Calculated properties

compound	symmetry	system	method	remark	result	measured
Hg2ZnCd3SSe5	P3m1	-	PET-OMAD-S (machine-learned potential)	-	formation energy from the elements -0.44 eV atom⁻¹	-
CsKMgSe2	P-4m2	-	GGA-PBEsol	-	lowest zone-centre optic mode frequency (negative when imaginary) 53.78 cm-1; mean high-frequency relative permittivity 4.572; mean long-wavelength refractive index 2.138	-
SiO2	Ima2	-	HSE06@PBE	-	calculated E_gap 7.44 eV	SiO2 (quartz, P3121): band gap = 9.0 eV (approximate)
YScGaN3	Imm2	-	HSE03	-	calculated E_gap 1.81 eV	-
Nb3VO8	Cmmm	-	r2SCAN meta-GGA	not the ground state	lattice constant a 6.706 angstrom; lattice constant b 6.768 angstrom; unit-cell parameter c 6.066 angstrom; crystallographic density D_x 5.521 g/cm^3; ⟨d_NN⟩ 1.999 angstrom; shortest bond length from O to its first coordination sphere 1.984 angstrom	-
CuTe2Br	P2_1/c	lattice parameters set to CuTe2I values	r2SCAN+D4	-	reciprocal of the direction-averaged inverse hole effective mass 1.587 m0	-
ordered CdS0.5Se0.5	R3m	biaxially strained by +1% in the (0001) plane	mBJ	-	calculated E_gap 2.13 eV	-
HfSSe	R3m	-	GGA-PBEsol	-	atomic volume 23.5 A^3/atom	-
NiP2SiSe6	C2	-	rev-vdW-DF2	-	mean bond length between the Si site and its 6 nearest neighbours 2.680 angstrom	-
As2Se3	-	two-dimensional crystal, in-plane uniaxial ε = +1.2%, ⊥ shortest lattice translation	r2SCAN meta-GGA	-	conduction band minimum below the vacuum level 4.52 eV	-
wurtzite MgSe	-	-	vdW-DF-cx	-	stiffness matrix element C33 65.55 GPa; stiffness matrix element C44 13.89 GPa; Poisson's ratio (Voigt–Reuss–Hill average) 0.359; polycrystalline longitudinal elastic wave velocity v_l 4.508 km s⁻¹; aggregate shear-wave velocity V_S 2.116 km s⁻¹; elastic-constant Debye temperature T_D 236.3 K	-
PbSiI6	C2	-	PBE+D3(BJ)	-	mean radius of the first coordination shell around the iodine site 2.699 angstrom	-